Simulation summary

compound	space group	theory	shear modulus of elasticity [GPa]	elastic modulus [GPa]
Na6MnTe4	P63mc	r2SCAN+rVV10	8	23
Ti3SnO	Pm-3m, No. 221	r²SCAN	76	191
FeB-type zirconium monogermanide	-	r2SCAN+rVV10	78	197
HfTaGe	Pnma, No. 62	r2SCAN+rVV10	102	256